Computed values

## wz-AlN:Li,P with 16.7% Li and 16.7% P as percentages of all cation sites, zero pressure, single Al<sub>32</sub>Li<sub>8</sub>P<sub>8</sub>N<sub>48</sub> SQS realization, uniform (no nucleation or domain walls) switching through the layered hexagonal structure
r2SCAN results
remark: the same calculation in r2SCAN+rVV10 missed its lab check; real films switch at far lower fields
intrinsic coercive field from the maximum slope of the switching path, forward: 24.2 MV/cm
E<sub>c</sub>,int from the path's maximum slope, backward direction: 28.7 MV/cm

## Si–H bond oxidation in SiH<sub>2</sub>(OH)-H by aqueous peracetic acid (PAA), stepwise oxidative pathway, 1 M etchant, 3 added explicit waters
ωB97M-V/SMD//B3LYP-D4 results
remark: this method missed its lab check; in ωB97M-V/SMD it lies below a neighboring minimum, so is no barrier from that side
ΔG(separated reactants → TS2) at 25 °C with 2 H transfers in TS2: 63.3 kJ/mol

## interfacial Ru replacing Al in the CSL-matched interface of bcc Ta(110) with NiAl(110), one solute per 0.70 nm² of interface, lattice-matched at 2:3 surface cells with a 0° twist, mismatch strain of 0.1% and 0.1% taken up by Ta
r2SCAN results
remark: not checked against measurements; an idealized interface, with no sites tried inside the Ta; the conductor would break within itself first
surface segregation energy of the solute from a substitutional site in bulk NiAl to the Ta fracture surface, negative when segregation is favorable: 0.22 eV

## α-quartz silica, Al incorporated on the Si sublattice next to a K interstitial (Al<sub>Si</sub>–K<sub>i</sub>), charge +1, spin 1/2, about C1 symmetry, nucleus: O with 1 Si at 1.67 Å and 1 Al at 1.79 Å, with the most spin
r2SCAN on HSE06 geometries results
remark: HSE06, which gave the structure, may spread the hole too far
¹⁷O C<sub>Q</sub>: -6.95 MHz
Voronoi spin population of the atom: 0.502 electrons

## wurtzite GaN with P on 8.33% of the anion sites, stress-free, Ga48P4N44 cell
r2SCAN results
remark: not checked against measurements
a-axis lattice constant: 3.239 angstrom
c: 5.277 angstrom

## rearranged form of bare C54-TiSi<sub>2</sub>(001), after adsorbing 7.7 O per nm², removal of one surface atom as SiO(g), lateral cell area of 1.57 nm²
r2SCAN+rVV10 results
remark: not checked against measurements; a rebuilt layer, which a real surface needn't reach; an upper bound; r2SCAN+rVV10's magnetism here may be an artefact
ΔE<sub>rem</sub> (minimum over sites found, any ligands supplied by the surface): 3.98 eV

## Co diffusion along the coincidence interface of Cu(111) with two sheets of graphene, 12:13 coincidence cell, 16.1° rotation, graphene strained -1.5% and -1.5%
rev-vdW-DF2 results
remark: the same calculation in r2SCAN missed its lab check; an idealized interface
segregation energy relative to the most stable site in bulk Cu (negative = favourable): 0.05 eV

## amorphous In-Ga-Zn oxide (In:Ga:Zn = 1:1:2), O atom (bonded to 2 Ga and 1 Zn; 3.07 Å from the defect) at interstitial H (charge -1; as H on metal; nearest metals Zn at 1.6 Å, Ga at 1.7 Å, Ga at 3.5 Å, In at 3.5 Å and In at 3.6 Å)
LAK on r2SCAN geometries results
remark: such values missed their lab check; a learned potential made the glass; usually not the lowest form at this charge
C_Q(¹⁷O): 5.17 MHz